First-principles data

At the SOGGA level, In substituting for Pb (site 2 of 2) in monoclinic Cd2 Cs3 Pb2 Rb1 [Pm] (1 out of 8) shows a total magnetization of the cell of 0.999 μ_B and a largest single-site spin moment (m_max) of 0.106 μ_B.

According to DFT-PBEsol, tetragonal As1 Cu2 Sb1 Sr1 [P4/nmm] (remark: without LO-TO splitting) has a highest-frequency Γ mode without LO–TO splitting of 203 cm⁻¹.